Formula, Space group, Theory, Result
Ca2Rh3P3, "Immm, #71", r2SCAN, worst-axis resistivity scaling figure of merit ρ0 × λ 56.4 ×10⁻¹⁶ Ω m²
Ra3Re2O9, "R-3m, #166", r2SCAN, worst-axis resistivity scaling figure of merit ρ0 × λ 192 ×10⁻¹⁶ Ω m²; spin polarisation of the current 97 %
ScPt4Zn3, "I4/mmm, #139", r2SCAN, worst-axis resistivity scaling figure of merit ρ0 × λ 20.0 ×10⁻¹⁶ Ω m²
BaCu2Sn, "P6_3/mmc, #194", r2SCAN, worst-axis resistivity scaling figure of merit ρ0 × λ 36.1 ×10⁻¹⁶ Ω m²
BaSrAgIn, "Amm2, #38", r2SCAN, worst-axis resistivity scaling figure of merit ρ0 × λ 41.6 ×10⁻¹⁶ Ω m²
YPt7Bi2P2, "I4/mmm, #139", r2SCAN, worst-axis resistivity scaling figure of merit ρ0 × λ 27.2 ×10⁻¹⁶ Ω m²
Ca2Pd3Al9, Cmcm, r2SCAN, worst-axis resistivity scaling figure of merit ρ0 × λ 68.4 ×10⁻¹⁶ Ω m²
Y3Te2S, I4/mmm, r2SCAN+rVV10, worst-axis resistivity scaling figure of merit ρ0 × λ 194 ×10⁻¹⁶ Ω m²